First-principles data

LaLuRb2S4 in C2/m was studied in GGA-PBE, where its ρ equals 4.423 g/cm³, its average distance from each atom to its closest neighbor equals 2.905 Å, its a-axis length equals 15.54 Å, its cell parameter along the b axis equals 4.157 Å, its unit cell dimension c equals 7.217 Å and its conventional unit-cell parameter β equals 99.01 deg.